DFT results

ordered ZnSi₀.₇₅Ge₀.₂₅O₃ in #2 was studied in HSE06 hybrid DFT, where its volume equals 9 Å³ per atom. Within WC, Rb₂AuBi in #63 is found to have a volume of 37 Å³ per atom. Within optB86b-vdW, OsCoSn₄ in #97 is found to have a volume of 19 Å³ per atom. Within vdW-DF-C09, Hg5S3Se2 in Cm (+2.4% uniaxial strain along [010]) is found to have a volume of 28 Å³ per atom.